Simulation summary

formula & space group & case & functional & remark & result \\
\hline
Ba₂Cu₂AsSbF₂ & P4mm & +1.2% biaxial strain parallel to (001) & DFT (PBEsol) & doubtful & strain energy 1.488 meV atom⁻¹ \\
CaPb3Ge2O8 & C2 & +1% uniaxial strain along [010] & DFT (PBEsol) & - & strain energy 0.479 meV atom⁻¹; uniaxial normal stress (compression negative) 0.998 GPa \\
stannite Cu₂ZnSiTe₄ & - & +1.6% biaxial strain parallel to (001) & DFT (PBEsol) & - & strain energy 2.771 meV atom⁻¹; direction-averaged in-plane stress σ_ip (positive for tension) 1.082 GPa \\
Ti₂CN & C2/m & ε = +3% along [100], all other strain components zero & CHGNet 0.3.0 (machine-learned potential) & - & strain energy 10.38 meV atom⁻¹; uniaxial normal stress (compression negative) 10.38 GPa \\